First-principles data

| Formula | Space group | Functional | Softest optical mode frequency at q = 0 (negative if unstable) [cm-1] |
|---|---|---|---|
| ScAsO4 | I-4 | CHGNet 0.3.0 (machine-learned potential) | 41.84 |